DFT results

[PBEsol+D3] ordered SnS₁.₂₅Se₀.₇₅, sheet (remark: doubtful): electron affinity = 5.2 eV
[PBEsol] HfBr₂ (hafnium dibromide), sheet: electron affinity = 3.4 eV
[PBEsol] BAs (boron arsenide), sheet: electron affinity = 4.2 eV
[MS2] MnI₂ (manganese(II) iodide), sheet: electron affinity = 3.7 eV